Computed values

Crystal & System & Functional & Remark & Result \\
\hline
cubic ZnS (F-43m) with Al on 6.25% of the Zn sites (1.6×10²¹ cm⁻³) & periodic array of neutral dopants, at the undoped r2SCAN lattice, no spin-orbit coupling & r²SCAN & not checked against measurements; the Fermi level is uncertain; the sampled k-points may miss some valleys & height of the Fermi level above the conduction band bottom 1.159 eV \\
Al_Cd-doped wurtzite CdS (P63mc, 2.78% of Cd sites, 5.5×10²⁰ cm⁻³) & periodic doping, neutral charge state, lattice vectors held at pristine r2SCAN+rVV10 values, SOC off & r²SCAN & not checked against measurements & EF − EC (undoped host with the same number of electrons in jellium) 0.950 eV \\
rutile GeO₂ (P42/mnm) with a 2.08% H fraction on the O sublattice (1.5×10²¹ cm⁻³) & without spin-orbit coupling, periodic arrangement of neutral dopant atoms, undoped bulk r2SCAN cell dimensions & LAK on r2SCAN geometries & not checked against measurements & EF − EC (undoped host with the same number of electrons in jellium) 1.265 eV \\